gas-phase reaction Zn(SiH3)Cl → ZnCl + SiH3 / PBE0-D3(BJ) / r(Zn-Si), leaving ligand, reactant geometry 2.327 Å / total WMBO to the leaving ligand 0.76 / relaxed force constant of the bond that breaks 145 N/m / net Bader charge on the leaving group in the reactant 0.02 e / vertical electronic dissociation energy (unrelaxed fragments) 298 kJ/mol